Computed values

PrAlO₃(112̄0) on cubic CdSe(110)
functional: r2SCAN+rVV10
work of separation: 0.784 J/m²
shortest distance across: 2.22 Å
interface dipole: -0.225 eV